First-principles data

bixbyite indium(III) oxide (Ia-3), Al_In-N_O, charge +2, spin 1/2, on the In site with 6 O at a mean 2.19 Å, about C1 symmetry, nucleus: In with 6 O at 2.10 to 2.28 Å, 3.18 Å from the atom with the most spin; r2SCAN on HSE06 geometries; quadrupole coupling eQVzz/h of ¹¹⁵In 187 MHz; net spin on the atom (in its Voronoi cell) 0.005 electrons
monoclinic IGZO (P2/m), Sn_In-V_In, Ga and Zn ordered in rows, charge -1, spin 1/2, on the In site with 6 O at a mean 2.19 Å and the In site with 6 O at a mean 2.19 Å, about C1 symmetry, nucleus: In with 6 O at 2.11 to 2.27 Å, 3.98 Å from the atom with the most spin; DFT-HSE06; quadrupole coupling eQVzz/h of ¹¹⁵In -143 MHz; field-gradient asymmetry η 0.83; net spin on the atom (in its Voronoi cell) 0.000 electrons